Compound  Space group  System  Theory  Computed band gap [eV]  observed
zinc-blende CdTe  F-43m  on the r2SCAN+rVV10 structure  PBE0  2.17  band gap = 1.5 eV (zinc blende)
chalcopyrite CdGeAs2  -  -  r2SCANh  0.58  band gap = 0.53 eV (chalcopyrite, 298 K)